Computed values

r2SCAN gives tetragonal La2Pd4Ge3As (P4mm) a density of states within about 0.4 eV of the Fermi energy of 0.479 states/eV per atom.
HSE06 predicts that a neutral Hg-site vacancy (V(Hg)) in trigonal Hg2NbF6 (P-31m) (calculated in a cell of 27 atoms) has a density of states within about 0.4 eV of the Fermi energy of 0.059 states/eV per atom.
HSE06 predicts that Ag substituting for Cu (Ag(Cu)) (site 2 of 2) in 2H Cu3Al martensite (substitution level 1/24) has a density of states within about 0.4 eV of the Fermi energy of 0.255 states/eV per atom.
r2SCAN gives As substituting for Si (As(Si)) in cubic Sc4Si3 (I-43d) (substitution level 1/12) a density of states within about 0.4 eV of the Fermi energy of 0.559 states/eV per atom.
r2SCAN predicts that monoclinic CaPd6Cu6 (C2/m) has a density of states within about 0.4 eV of the Fermi energy of 0.335 states/eV per atom.
TM gives Sr substituting for Ca in CaMg4Au2 (P42/mnm) (1 in 4) a density of states within about 0.4 eV of the Fermi energy of 0.405 states/eV per atom.
LDA predicts that a neutral Sb-on-Y antisite (next to 3 Sb and 3 Te) in Y8Sb3PTe4 (R-3m) (32-atom cell) has a density of states within about 0.4 eV of the Fermi energy of 0.407 states/eV per atom.
r2SCAN gives a neutral Au-site vacancy (v(Au)) in tetragonal Ti5VAu2 (P-4m2) (calculated in a cell of 32 atoms) a density of states within about 0.4 eV of the Fermi energy of 0.922 states/eV per atom, a spin polarisation in the vicinity of the Fermi level of -7.15 %, a total spin magnetic moment of the cell of 2.708 Bohr magnetons and a largest atomic spin magnetic moment of 1.650 Bohr magnetons.
LDA gives As substituting for Si (site 2 of 2) in Mg3FeAl9Si5 (P31m) (1 in 15) a density of states within about 0.4 eV of the Fermi energy of 0.262 states/eV per atom.
rev-vdW-DF2 predicts that trigonal Nb3CrAl2C2 (P3m1) has a density of states within about 0.4 eV of the Fermi energy of 0.498 states/eV per atom.
PBEsol gives monoclinic InCoTiSe3 (P21/m) a density of states within about 0.4 eV of the Fermi energy of 0.510 states/eV per atom, a spin polarisation in the vicinity of the Fermi level of -23.63 % and a largest atomic spin magnetic moment of 1.058 Bohr magnetons.
LDA gives Zr8GaCo3 (P422) a density of states within about 0.4 eV of the Fermi energy of 1.291 states/eV per atom.
vdW-DF3-opt2 predicts that Ge substituting for In (Ge(In)) in tetragonal Au2InAl3 (P-4m2) (substitution level 1/4) has a density of states within about 0.4 eV of the Fermi energy of 0.295 states/eV per atom.
r2SCAN predicts that tetragonal ScPd9Ag2 (P4/mmm) has a density of states within about 0.4 eV of the Fermi energy of 0.811 states/eV per atom.
mBEEF gives a neutral Zr-site vacancy (V(Zr)) in trigonal Zr6NO (P-31c) (calculated in a cell of 32 atoms) a density of states within about 0.4 eV of the Fermi energy of 0.724 states/eV per atom.
r2SCAN gives rhombohedral La3Ir8In (R3m) a density of states within about 0.4 eV of the Fermi energy of 0.910 states/eV per atom.
r2SCAN predicts that TaW2B4 (Immm) has a density of states within about 0.4 eV of the Fermi energy of 0.306 states/eV per atom.
PBEsol gives Nb substituting for Si (Nb(Si)) in orthorhombic platinum silicide (Pnma) (substitution level 1/16) a density of states within about 0.4 eV of the Fermi energy of 0.307 states/eV per atom.
r2SCAN predicts that rhombohedral InBiO2 (R-3m) (remark: doubtful) has a density of states within about 0.4 eV of the Fermi energy of 0.185 states/eV per atom.
HSEsol gives Sn substituting for Sb (Sn(Sb)) (next to 3 Ag) in hexagonal Ba2AgAuSb2 (P-6m2) (substitution level 1/8) a density of states within about 0.4 eV of the Fermi energy of 0.175 states/eV per atom.
optB88-vdW gives neutral Pd on the Bi site (Pd(Bi)) in tetragonal Mg2PdBi (P4/mmm) (calculated in a cell of 32 atoms) a density of states within about 0.4 eV of the Fermi energy of 0.349 states/eV per atom.
HISS predicts that Ge substituting for Si (Ge(Si)) in orthorhombic FeCoSi (Pnma) (substitution level 1/8) (remark: doubtful: the cells may be in different spin or electronic states, so their differences needn't come from the stated change) has a density of states within about 0.4 eV of the Fermi energy of 0.145 states/eV per atom, a spin polarisation in the vicinity of the Fermi level of 45.45 %, a total spin magnetic moment of the cell of 34 Bohr magnetons and a largest atomic spin magnetic moment of 3.171 Bohr magnetons.
GFN1-xTB (tight binding) predicts that neutral C on the Si site (C(Si)) (site 2 of 6) in trigonal SnSi6C (P3m1) (calculated in a cell of 32 atoms) has a density of states within about 0.4 eV of the Fermi energy of 0.258 states/eV per atom.
HISS predicts that neutral Zn on the In site (Zn(In)) (site 2 of 3) in tetragonal Ba2Zn3In4Sn (P-4m2) (calculated in a cell of 30 atoms) has a density of states within about 0.4 eV of the Fermi energy of 0.317 states/eV per atom.
PBEsol predicts that tetragonal YLuCu4O8 (I-4) has a density of states within about 0.4 eV of the Fermi energy of 0.399 states/eV per atom, a spin polarisation in the vicinity of the Fermi level of 25.70 %, a largest atomic spin magnetic moment of 0.228 Bohr magnetons and a ΔH_mix relative to LuCu2O4 (I41/a) and YCu2O4 (I41/a) of 0.196 meV atom⁻¹.
vdW-DF2 gives tetragonal Fe2MnSnN (P4/mmm) (remark: doubtful: the run may have ended in a false, metastable or unconverged electronic or spin state) a density of states within about 0.4 eV of the Fermi energy of 1.182 states/eV per atom, a spin polarisation in the vicinity of the Fermi level of 0.79 % and a largest atomic spin magnetic moment of 0.131 Bohr magnetons.
r2SCAN+rVV10 predicts that hexagonal BaFeO3 has a density of states within about 0.4 eV of the Fermi energy of 0.233 states/eV per atom, a spin polarisation in the vicinity of the Fermi level of -90.68 % and a largest atomic spin magnetic moment of 3.767 Bohr magnetons.
HSE06 predicts that the neutral Ge self-interstitial (Ge(i)) in triclinic SnGe13 (P1) (calculated in a cell of 28 atoms) has a density of states within about 0.4 eV of the Fermi energy of 0.112 states/eV per atom.
GAM gives the neutral B interstitial (B(i)) in tetragonal USiSe (I4/mmm) (calculated in a cell of 30 atoms) a density of states within about 0.4 eV of the Fermi energy of 1.489 states/eV per atom, a spin polarisation in the vicinity of the Fermi level of 80.09 %, a total spin magnetic moment of the cell of 22.47 Bohr magnetons and a largest atomic spin magnetic moment of 2.210 Bohr magnetons.
r2SCAN+SOC predicts that S substituting for P (S(P)) in monoclinic WPO5 (C2/c) (substitution level 1/4) has a density of states within about 0.4 eV of the Fermi energy of 0.388 states/eV per atom.
HSE06 gives a neutral Hf-site vacancy (V(Hf)) in orthorhombic ScHfPt4Si2 (Amm2) (calculated in a cell of 32 atoms) a density of states within about 0.4 eV of the Fermi energy of 0.243 states/eV per atom.
LDA predicts that Pd substituting for Cu in Cu3Sn (P63/mmc) (1 in 18) has a density of states within about 0.4 eV of the Fermi energy of 0.279 states/eV per atom.